Compound & Case & Method & Remark & Result \\
\hline
gas-phase reaction SnF3 → SnF2 + F & - & PBE0-D3(BJ) & - & bond dissociation enthalpy (BDE) at 298 K 254.0 kJ mol⁻¹; reaction entropy change at 298 K, 1 bar 125 J/(mol K) \\
the gas-phase reaction SiMe3(OiPr) → SiMe2(OiPr) + Me & - & PBE0-D3(BJ) & - & bond dissociation enthalpy (BDE) at 298 K 375.7 kJ mol⁻¹; reaction entropy change at 298 K, 1 bar 170 J/(mol K) \\
gas-phase reaction SiHMe(OEt)2 → SiHMe(OEt) + OEt & - & PBE0-D3(BJ) & not checked against measurements & bond dissociation enthalpy (BDE) at 298 K 466.0 kJ mol⁻¹; reaction entropy change at 298 K, 1 bar 200 J/(mol K) \\
gas-phase reaction In(iPrCp) → In + iPrCp & - & CCSD(T)//PBE0-D3(BJ) & not checked against measurements; spin-orbit coupling is treated only roughly & bond dissociation enthalpy (BDE) at 298 K 306.2 kJ mol⁻¹ \\
gas-phase reaction CF → C + F & - & ωB97M(2)//PBE0-D3(BJ) & - & bond dissociation enthalpy (BDE) at 298 K 545.3 kJ mol⁻¹ \\
gas-phase reaction PH2(tBu) → PH2 + tBu & - & CCSD(T)//PBE0-D3(BJ) & - & bond dissociation enthalpy (BDE) at 298 K 276.6 kJ mol⁻¹ \\
gas-phase reaction GaCl(OiPr)2 → GaCl(OiPr) + OiPr & - & ωB97M-V//PBE0-D3(BJ) & not checked against measurements & bond dissociation enthalpy (BDE) at 298 K 366.0 kJ mol⁻¹; free energy change ΔG for the reaction at 298 K, 1 bar 309 kJ mol⁻¹; free energy change ΔG for the reaction at 500 K, 1 bar 268 kJ mol⁻¹; free energy change ΔG for the reaction at 700 K, 1 bar 227 kJ mol⁻¹ \\
gas-phase reaction SiCl3(NC4H8) → SiCl3 + NC4H8 & NC4H8: pyrrolidino & ωB97M(2)//PBE0-D3(BJ) & not checked against measurements & bond dissociation enthalpy (BDE) at 298 K 413.0 kJ mol⁻¹ \\
the gas-phase reaction SnH3(OMe) → SnH2(OMe) + H & - & r2SCAN-D4//PBE0-D3(BJ) & - & bond dissociation enthalpy (BDE) at 298 K 294.9 kJ mol⁻¹ \\
gas-phase reaction GaH2(CF3) → GaH2 + CF3 & - & ωB97M(2)//PBE0-D3(BJ) & not checked against measurements & bond dissociation enthalpy (BDE) at 298 K 312.8 kJ mol⁻¹ \\
gas-phase reaction SbH2(NH2) → SbH2 + NH2 & - & ωB97M(2)//PBE0-D3(BJ) & not checked against measurements & bond dissociation enthalpy (BDE) at 298 K 260.2 kJ mol⁻¹ \\
gas-phase reaction ZnMe(NMe2) → ZnMe + NMe2 & - & ωB97M-V//PBE0-D3(BJ) & not checked against measurements & bond dissociation enthalpy (BDE) at 298 K 288.1 kJ mol⁻¹; free energy change ΔG for the reaction at 298 K, 1 bar 240 kJ mol⁻¹; free energy change ΔG for the reaction at 500 K, 1 bar 206 kJ mol⁻¹; free energy change ΔG for the reaction at 700 K, 1 bar 172 kJ mol⁻¹ \\
gas-phase reaction TeMe2 → TeMe + Me & - & r2SCAN-D4//PBE0-D3(BJ) & spin-orbit coupling is treated only roughly & bond dissociation enthalpy (BDE) at 298 K 200.7 kJ mol⁻¹ \\
gas-phase reaction Bi(vinyl)3 → Bi(vinyl)2 + vinyl & - & PBE0-D3(BJ) & not checked against measurements & bond dissociation enthalpy (BDE) at 298 K 227.5 kJ mol⁻¹; reaction entropy change at 298 K, 1 bar 184 J/(mol K) \\
gas-phase reaction Mg(NCO)2 → Mg(NCO) + NCO & - & ωB97M-V//PBE0-D3(BJ) & not checked against measurements & bond dissociation enthalpy (BDE) at 298 K 463.4 kJ mol⁻¹; free energy change ΔG for the reaction at 298 K, 1 bar 415 kJ mol⁻¹; free energy change ΔG for the reaction at 500 K, 1 bar 380 kJ mol⁻¹; free energy change ΔG for the reaction at 700 K, 1 bar 345 kJ mol⁻¹ \\
the gas-phase reaction Si(OMe)3(acac) → Si(OMe)3 + acac & acac: acetylacetonato & ωB97M-V//PBE0-D3(BJ) & not checked against measurements & bond dissociation enthalpy (BDE) at 298 K 440.4 kJ mol⁻¹; free energy change ΔG for the reaction at 298 K, 1 bar 369 kJ mol⁻¹; free energy change ΔG for the reaction at 500 K, 1 bar 322 kJ mol⁻¹; free energy change ΔG for the reaction at 700 K, 1 bar 277 kJ mol⁻¹ \\
gas-phase reaction PPhCl2 → PCl2 + Ph & - & CCSD(T)//PBE0-D3(BJ) & not checked against measurements & bond dissociation enthalpy (BDE) at 298 K 334.1 kJ mol⁻¹ \\
gas-phase reaction SbMe2(NHMe) → SbMe2 + NHMe & - & CCSD(T)//PBE0-D3(BJ) & not checked against measurements & bond dissociation enthalpy (BDE) at 298 K 248.3 kJ mol⁻¹ \\
gas-phase reaction WCl2(OH)4 → WCl2(OH)3 + OH & - & CCSD(T)//PBE0-D3(BJ) & not checked against measurements & bond dissociation enthalpy (BDE) at 298 K 308.7 kJ mol⁻¹ \\
gas-phase reaction TeH(OMe) → TeH + OMe & - & PBE0-D3(BJ) & not checked against measurements; spin-orbit coupling is treated only roughly & bond dissociation enthalpy (BDE) at 298 K 185.4 kJ mol⁻¹; reaction entropy change at 298 K, 1 bar 136 J/(mol K) \\
the gas-phase reaction RhH(PF3)4 → RhH(PF3)3 + PF3 & - & r2SCAN-D4//PBE0-D3(BJ) & not checked against measurements & bond dissociation enthalpy (BDE) at 298 K 142.6 kJ mol⁻¹ \\
gas-phase reaction HfF4(AsH3) → HfF4 + AsH3 & - & r2SCAN-D4//PBE0-D3(BJ) & not checked against measurements & bond dissociation enthalpy (BDE) at 298 K 29.0 kJ mol⁻¹ \\
gas-phase reaction Ir(allyl)(cod) → Ir(allyl) + cod & cod: 1,5-cyclooctadiene & r2SCAN-D4//PBE0-D3(BJ) & not checked against measurements & bond dissociation enthalpy (BDE) at 298 K 398.2 kJ mol⁻¹ \\
gas-phase reaction ZrBr(OMe)3 → ZrBr(OMe)2 + OMe & - & CCSD(T)//PBE0-D3(BJ) & not checked against measurements & bond dissociation enthalpy (BDE) at 298 K 478.8 kJ mol⁻¹ \\